{"formula": "low-density non-crystalline InGaZnO₄ (mass density 5.24 g/cm³)", "case": "O atom (neighbours Ga at 1.82 Å (which has 4 O), Ga at 1.85 Å (4 O), Zn at 1.94 Å (4 O)), pristine, quenched model 7", "xc": "r2SCAN ΔSCF", "remark": "not checked against measurements; a learned potential made the glass", "oxygen 1s core-level binding energy minus its mean value in the film without defects [eV]": 0.52}